PBEsol run on tetragonal CaPd4Sn2 [I4/mcm, tetragonal] finished: bulk elastic modulus = 120 GPa
PET-OMAD-S (machine-learned potential) run on monoclinic Cd2Hg2ZnS5 [Cm, monoclinic] finished: bulk elastic modulus = 62 GPa
MACE-MPA-0+D3(BJ) (machine-learned potential) run on monoclinic AlInSe2 [Cm, monoclinic] finished: bulk elastic modulus = 25 GPa
PET-MAD-S 1.6+D3(BJ) (machine-learned potential) run on monoclinic Sb6S2Te7 [C2/m, monoclinic] finished: bulk elastic modulus = 27 GPa
r2SCAN run on Mn2CoNi [C2/m] finished: bulk elastic modulus = 292 GPa
MACE-MPA-0+D3(BJ) (machine-learned potential) run on rhombohedral Rh4BiP3S4 [R3, rhombohedral] finished: bulk elastic modulus = 166 GPa
MACE-MPA-0 (machine-learned potential) run on K2AgAuS2 [Amm2] (remark: doubtful: the result may have an error that comes from the set-up or the analysis) finished: bulk elastic modulus = 4 GPa
vdW-DF2 run on rhombohedral ZnSiO3 [R3m, rhombohedral] finished: bulk elastic modulus = 168 GPa; vs experiment: ZnSiO3 (clinopyroxene P21/c): bulk modulus = 68 GPa (high-pressure phase)
PBEsol run on orthorhombic Na2PbI4 [Cmmm, orthorhombic] finished: bulk elastic modulus = 11 GPa
PET-OMat-S (machine-learned potential) run on hexagonal Nb4Co6GaGe [P-6m2, hexagonal] finished: bulk elastic modulus = 189 GPa
PET-OMat-S (machine-learned potential) run on rhombohedral TaMo6 [R-3, rhombohedral] finished: bulk elastic modulus = 242 GPa
SevenNet-0 (machine-learned potential) run on orthorhombic FeRuCo8Cu6 [Fmmm, orthorhombic] finished: bulk elastic modulus = 180 GPa